DFT results

According to r²SCAN molecular dynamics, the recoil ejection of O from the surface of fluorinated bixbyite In2O3(111), with 10.1 F per nm² (O sitting 2.36 Å below the top atom, 4-fold coordinated to substrate In, one run after a 8.522 eV kick straight out along the normal, lateral cell area 1.78 nm², 0 K) has an elevation of O relative to its starting height at an elapsed time of 66.39 fs of 3.57 angstrom and an elevation of O relative to its starting height at an elapsed time of 84.39 fs of 4.01 angstrom.